Computed values

r2SCAN predicts that B bound to a monovacancy in metallic rhodium (Rh) in Fm-3m, no. 225 (equilibrated vacancies, P_B2H6 = P_H2 = 1 bar, provided no compound phase forms) (remark: not checked against measurements; beyond the dilute limit, so only a formal value) has a log10 of the solubility in B atoms per host atom (400 °C) of -0.6 and a log10 of the solubility in B atoms per host atom (800 °C) of 2.1.
RPBE on rescaled r2SCAN geometries gives an interstitial boron atom in scandium trialuminide (Al3Sc) in Pm-3m, no. 221 (in equilibrium with B2H6 and H2 at 1 bar each, compound phases excluded) (remark: not checked against measurements; beyond the dilute limit, so only a formal value) a log10 of the solubility in B atoms per host atom (800 °C) of -1.5.
r2SCAN gives an interstitial boron atom in tungsten disilicide (WSi2) in I4/mmm, no. 139 (in equilibrium with B2H6 and H2 at 1 bar each, compound phases excluded) (remark: not checked against measurements) a log10 of the solubility in B atoms per host atom (100 °C) of -31.4, a log10 of the solubility in B atoms per host atom (400 °C) of -15.2 and a log10 of the solubility in B atoms per host atom (800 °C) of -7.6.
RPBE on rescaled r2SCAN geometries gives B bound to a monovacancy in titanium (Ti) in P63/mmc, no. 194 (equilibrated vacancies, P_B2H6 = P_H2 = 1 bar, provided no compound phase forms) (remark: not checked against measurements) a log10 of the solubility in B atoms per host atom (100 °C) of -5.1.
PBEsol on rescaled r2SCAN geometries gives interstitial B in Ir in Fm-3m (under 1 bar each of B2H6 and H2, if no compound forms) (remark: the same calculation in r2SCAN missed its lab check on heats of solution; beyond the dilute limit, so only a formal value) a log10 of the solubility in B atoms per host atom (800 °C) of 0.6.
RPBE on rescaled r2SCAN geometries gives interstitial B in Mo in Im-3m (under 1 bar each of B2H6 and H2, if no compound forms) (remark: the same calculation in r2SCAN missed its lab check on heats of solution; beyond the dilute limit, so only a formal value) a log10 of the solubility in B atoms per host atom (800 °C) of -1.5.
PBEsol on rescaled r2SCAN geometries gives an interstitial boron atom in AlOs in Pm-3m, no. 221 (in equilibrium with B2H6 and H2 at 1 bar each, compound phases excluded) (remark: not checked against measurements; beyond the dilute limit, so only a formal value) a log10 of the solubility in B atoms per host atom (800 °C) of 0.8.
r2SCAN+rVV10 on rescaled r2SCAN geometries predicts that an interstitial boron atom in nickel monoaluminide (NiAl) in Pm-3m, no. 221 (in equilibrium with B2H6 and H2 at 1 bar each, compound phases excluded) (remark: not checked against measurements) has a log10 of the solubility in B atoms per host atom (100 °C) of -32.8, a log10 of the solubility in B atoms per host atom (400 °C) of -15.8 and a log10 of the solubility in B atoms per host atom (800 °C) of -7.9.
r2SCAN predicts that an interstitial boron atom in trinickel aluminide (Ni3Al) in Pm-3m, no. 221 (in equilibrium with B2H6 and H2 at 1 bar each, compound phases excluded) (remark: not checked against measurements; run without spin, though r2SCAN would give the crystal moments; beyond the dilute limit, so only a formal value) has a log10 of the solubility in B atoms per host atom (100 °C) of 16.8, a log10 of the solubility in B atoms per host atom (400 °C) of 11.2 and a log10 of the solubility in B atoms per host atom (800 °C) of 8.8.
PBEsol on rescaled r2SCAN geometries predicts that B bound to a monovacancy in tungsten (W) in Im-3m, no. 229 (equilibrated vacancies, P_B2H6 = P_H2 = 1 bar, provided no compound phase forms) (remark: not checked against measurements) has a log10 of the solubility in B atoms per host atom (100 °C) of -27.5, a log10 of the solubility in B atoms per host atom (400 °C) of -12.3 and a log10 of the solubility in B atoms per host atom (800 °C) of -5.2.
r2SCAN+rVV10 on rescaled r2SCAN geometries gives interstitial B in Ru in P63/mmc (under 1 bar each of B2H6 and H2, if no compound forms) (remark: the same calculation in r2SCAN missed its lab check on heats of solution) a log10 of the solubility in B atoms per host atom (100 °C) of -6.8.
r2SCAN on rescaled RPBE geometries gives an interstitial boron atom in cobalt (Co) in Fm-3m, no. 225 (ferromagnetic state, in equilibrium with 1 bar B2H6 and 1 bar H2, in the absence of compound formation) (remark: the same calculation in RPBE missed its lab check on heats of solution; this functional tends to overestimate metals' moments; beyond the dilute limit, so only a formal value) a log10 of the solubility in B atoms per host atom (800 °C) of -0.7.